Simulation summary

compound, symmetry, case, functional, specific surface energy [J m⁻²]
AgGe2P3, "Imm2, #44", (1 1 2) slab, r2SCAN+rVV10, 0.74
ZnCo2S4, "Fd-3m, #227", "(1 1 1) slab, treated as non-magnetic", r2SCAN, 1.19